Computed values

4H-carborundum, complex formed by a scandium dopant on a silicon site and a chlorine dopant on a carbon site, in its lowest form at each charge | DD-r²SCAN (remark: not checked against measurements) | (+1/0) charge transition level above the VBM: 2.85 eV | dε(+1/0)/dP, referenced to the VBM: 8 meV/GPa | d[EC − ε(+1/0)]/dP: -5 meV/GPa
monoclinic hafnium(IV) oxide (P21/c, no. 14), complex formed by a tungsten dopant on a hafnium site and a silicon dopant on a hafnium site, net spin 1 μB at charge +3 and 0 μB at charge +2 | r2SCAN meta-GGA (remark: the same atoms are lower as another defect; one charge would lose its carrier to a band; the host itself traps this carrier about as well; this method missed its lab check) | (+3/+2) charge transition level above the VBM: -0.37 eV | (+3/+2) charge transition level below the CBM: 4.96 eV